Q: What does HSE06 give for β-Bi2O3?
A: The computed band gap is 2.69 eV.
Experimentally, it has a band gap of 2.58 eV (β, tetragonal).

Task: estimate the HSE06 result for ScCu2GaO4 (space group P-3m1).
Answer: computed band gap 2.52 eV

Task: estimate the HSE06+D3 result for trigonal Se (space group No. 152) (-1.5% (10-10) biaxial strain).
Answer: computed band gap 2.14 eV
Measurements on unstrained Se (gray, helical chains, P3121) find a band gap of 1.84 eV.

Task: estimate the DD-RSH-CAM result for TiSi3C4 (space group No. 156).
Answer: computed band gap 1.70 eV

Q: What does PBEsol give for In7P5Sb2 (space group No. 160)?
A: The computed band gap is 0.00 eV.

Task: estimate the r2SCAN+SOC result for Zr2Ag3Ge (space group No. 25).
Answer: computed band gap 0.00 eV

Task: estimate the r2SCAN-L result for Pt2Pd3 (space group I4/mmm) (+1.5% biaxial strain in the (110) plane, other dimensions held).
Answer: computed band gap 0.00 eV

Q: What does DSH give for Ga4AsP3 (space group No. 215)?
A: The computed band gap is 2.00 eV.
In the lab, GaP0.75As0.25 (alloy, F-43m) shows a band gap of 2.12 eV (300 K, indirect, single-crystal epitaxial film, optical measurement).

Q: What does HSE06 give for Ca2CuNiGe2 (space group No. 115)?
A: The computed band gap is 0.00 eV.

Task: estimate the DD-PBE0 result for Zn2CdTeO6 (space group No. 146).
Answer: computed band gap 3.43 eV

Q: What does GW (G0W0@HSE06) give for NaNCO (space group No. 63)?
A: The computed band gap is 8.58 eV.

Task: estimate the HSE06+D3(BJ) result for SrThBr6 (space group No. 12).
Answer: computed band gap 4.96 eV

Task: estimate the optB86b-vdW result for Pd3WSe5 (space group No. 146).
Answer: computed band gap 0.00 eV

Q: What does revM06 give for GaAlB2P4 (space group No. 38) (-2% (001) biaxial strain)?
A: The computed band gap is 2.39 eV.

Q: What does HSE06 give for Cu2SiS2Te (space group No. 44)?
A: The computed band gap is 1.55 eV.

Q: What does HSE06 give for BaMgAg2 (space group R-3m)?
A: The computed band gap is 0.00 eV.